[RPBE//rev-vdW-DF2] the reaction SiH2OC(CF3)(CHC(CF3)(O))* → SiHOC(CF3)(CHC(CF3)(O))* + H* on Ir(100) (remark: no saddle was found on the path): E_max(proposed path) − E(adsorbed reactant) = 0.03 eV
[optB88-vdW//rev-vdW-DF2] splitting of surface-bound HfNBr₃ into surface-bound HfBr₃ and one nitrogen adatom on the hafnium/nitrogen-terminated (100) face of HfN (remark: the same calculation in rev-vdW-DF2 missed its lab check; no saddle, and the path may rise further): E_max(proposed path) − E(adsorbed reactant) = 2.90 eV
[RPBE//rev-vdW-DF2] reaction AlH3(N(CH3)3)* → AlH3* + N(CH3)3* on Al-terminated Al3Ti(110) precovered with 3.6 N(CH3)2 per nm², 1.4 nm² surface supercell (remark: an adsorbed state may be short-lived; it may split as it lands; getting through the layer probably has a higher barrier; no saddle, as the path falls straight to the products; the reactant is unbound in this method, so this means little): E_max(proposed path) − E(adsorbed reactant) = 0.55 eV
[RPBE//rev-vdW-DF2] reaction TiCpCl3* → TiCl3* + (Cp)* on Al-terminated γ-TiAl(110) precovered with 3.7 CH3CH(CH2)CH3 per nm², 1.37 nm² surface supercell (remark: the surface itself rearranges; the layer rearranges into a higher form than its reference, and a lower one may exist; may include a further rebuilding of the surface; no saddle, and the path may rise further; the reactant is unbound in this method, so this means little): E_max(proposed path) − E(adsorbed reactant) = 3.60 eV
[optB88-vdW//rev-vdW-DF2] iodine loss from adsorbed SiClI (SiClI* → SiCl* + I*) on the Si/Ti-terminated C54-TiSi₂(131) slab with bulk axes a < b < c (remark: the same calculation in rev-vdW-DF2 missed its lab check; no saddle was found on the path; further bonds break past the saddle): E_max(proposed path) − E(adsorbed reactant) = 0.00 eV
[optB88-vdW//rev-vdW-DF2] surface reaction SiI₂N(CH₃)₂* → SiIN(CH₃)₂* + I* over ZrSi₂(021), Si-terminated, axes c < a < b (remark: the same calculation in rev-vdW-DF2 missed its lab check; no saddle was found on the path; the top lies below the separated reactants or products): E_max(proposed path) − E(adsorbed reactant) = -0.16 eV
[rev-vdW-DF2] the reaction cyclo[CH(SiI)CHCHCHCH]* → cyclo[CH(Si)CHCHCHCH]* + I* on Si/Ti-terminated Ti5Si3(0001) (remark: this method missed its lab check; the program warned about an electronic state; no saddle, as the path falls straight to the products; the top lies below the separated reactants or products): E_max(proposed path) − E(adsorbed reactant) = -0.08 eV
[rev-vdW-DF2] reaction NiCp(NO)* → Ni(NO)* + (Cp)* on Al-terminated Ni2Al3(10-11) (remark: this method missed its lab check; it probably has a faster way to split; no saddle, and the path may rise further): E_max(proposed path) − E(adsorbed reactant) = 0.32 eV, apparent activation energy along the proposed path, relative to the reactant in the gas phase = -2.92 eV
[rev-vdW-DF2] AlCl₂F–Cl bond-breaking step AlCl₃F* → AlCl₂F* + Cl* on Al-terminated D023-ZrAl₃(110) (remark: this method missed its lab check; no saddle, as the path falls straight to the products; the top lies below the separated reactants or products): E_max(proposed path) − E(adsorbed reactant) = -0.09 eV
[optB88-vdW//rev-vdW-DF2] dissociation of adsorbed Al(C₂H₅)₂Cl into adsorbed Al(C₂H₅)Cl and C₂H₅ on Al/Cu-terminated η2-CuAl(001) (axis setting b < c < a) (remark: the same calculation in rev-vdW-DF2 missed its lab check; no saddle was found on the path): E_max(proposed path) − E(adsorbed reactant) = 0.10 eV, apparent activation energy along the proposed path, relative to the reactant in the gas phase = -1.75 eV
[r2SCAN+rVV10//rev-vdW-DF2] Zn(N(CH₃)₂)(C₂H₅)* → Zn(C₂H₅)* + N(CH₃)₂* on the W(110) surface (remark: the same calculation in rev-vdW-DF2 missed its lab check; no saddle, as the path falls straight to the products): E_max(proposed path) − E(adsorbed reactant) = 0.07 eV
[RPBE//rev-vdW-DF2] reaction Co(tmeda)Cl2* → Co(tmeda)Cl* + Cl* on Co/Si-terminated CoSi(100) precovered with 2.6 N(CH3)2 per nm², 1.56 nm² cell, tmeda: tetramethylethylenediamine (remark: an adsorbed state may be short-lived; no saddle was found on the path; the reactant is unbound in this method, so this means little; the top lies below the separated reactants or products): E_max(proposed path) − E(adsorbed reactant) = -0.59 eV
[RPBE//rev-vdW-DF2] surface reaction SiCl₂CH₃(ads) → SiClCH₃(ads) + Cl(ads) on ScSi(010) with mixed Sc/Si termination (c < a < b) (remark: no saddle was found on the path; a reactant or product has no intact minimum; further bonds break past the saddle): E_max(proposed path) − E(adsorbed reactant) = 0.00 eV
[r2SCAN+rVV10//rev-vdW-DF2] the reaction SiH3CH3* → SiH2CH3* + H* on Si-terminated tetragonal MoSi2(112) precovered with 6.5 CH3 per nm², 1.24 nm² cell (remark: the same calculation in rev-vdW-DF2 missed its lab check on clean surfaces' barriers; the surface itself rearranges; the layer rearranges into a lower form than its reference; the layer has a lower arrangement that the search missed; the barrier may be far too high, as the path may not begin at the reactant's lowest pose; counts from the reactant's rearranged layer; the top may be too high, as its layer is in a higher form than the reactant's; may include a further rebuilding of the surface; the barrier may be far too high, as the top wasn't joined to the reactant; no saddle, as the path falls straight to the products): E_max(proposed path) − E(adsorbed reactant) = 0.70 eV
[r2SCAN+rVV10//rev-vdW-DF2] RhCl(PF₃)₂* → Rh(PF₃)₂* + Cl* on Rh(111) precovered with 23.5 B/nm², 1.57 nm² surface supercell (remark: the same calculation in rev-vdW-DF2 missed its lab check on clean surfaces' barriers; the surface itself rearranges; a bond is so stretched that an adsorbate may be little more than its pieces; the layer rearranges into a higher form than its reference, and a lower one may exist; it may split as it lands; the layer has a lower arrangement that the search missed; the search may have missed a lower arrangement of the layer; no saddle, and the path may rise further; the slab's lower magnetic state isn't used): E_max(proposed path) − E(adsorbed reactant) = 0.19 eV
[RPBE//rev-vdW-DF2] MoOF₄* → MoF₄* + O* on Mo(110) precovered with 10.7 F/nm², 1.12 nm² surface supercell (remark: the layer rearranges into a higher form than its reference, and a lower one may exist; an adsorbed state may be short-lived; the layer has a lower arrangement that the search missed; the barrier may be far too high, as the top wasn't joined to the reactant; no saddle, as the path falls straight to the products): E_max(proposed path) − E(adsorbed reactant) = 0.52 eV